Computed values

transition-state theory on HSE06-D3(BJ)//r2SCAN+rVV10 predicts that MoO2Cl2 adsorbed on a full inhibitor layer of 1,2,4-triazole (bound by triazole + NH2* → C2H2N3* + NH3; 3.4 per nm²), less one molecule per cell, on amorphous Si3N4 with 4.3 NH2 and 4.3 NH per 100 Å² of surface (lateral cell area 1.16 nm², under 10 Pa of gas) (remark: not checked against measurements; one patch of a glass that a learned potential made; the slab has a lower form; with estimated vibrations) has a log10 of the equilibrium fractional coverage by the intact molecule, ignoring reactions (400 °C) of -3.1.